Task: estimate the r2SCAN on HSE06 geometries result for the (Al_{C} + O_{C}) complex in cubic diamond (C) (charge -2, spin 1/2, about C1 symmetry, nucleus: C with 4 C at 1.53 to 1.55 Å, 2.31 Å from the atom with the most spin) (remark: in a test radical the isotropic part was over 25% off the all-electron value).
Answer: isotropic ¹³C hyperfine coupling a 60.9 MHz and axial ¹³C hyperfine coupling b (A∥ = a + 2b) 4.96 MHz

Task: estimate the DD-PBE0 on HSE06 geometries result for P on Si's site next to a vacancy of C in 3C-SiC (F-43m) (3C polytype, charge +2, spin 1/2, about C3v symmetry, nucleus: C with 4 Si at 1.88 to 1.89 Å, 4.68 Å from the atom with the most spin, mean of 3 alike).
Answer: isotropic ¹³C hyperfine coupling a 4.87 MHz, axial ¹³C hyperfine coupling b (A∥ = a + 2b) 1.44 MHz and net spin on the atom (in its Voronoi cell) 0.013 electrons

Q: What does PBEsol on HSE06 geometries give for the (C_{Al} + Zn_{Al}) complex in α-Al₂O₃ (R3̄c) (charge -1, spin 1/2, about C1 symmetry, nucleus: C with 3 O at 1.36 to 1.40 Å, part of the defect and with the most spin)?
A: The isotropic ¹³C hyperfine coupling a is 327 MHz, the axial ¹³C hyperfine coupling b (A∥ = a + 2b) is 73.2 MHz and the net spin on the atom (in its Voronoi cell) is 0.623 electrons.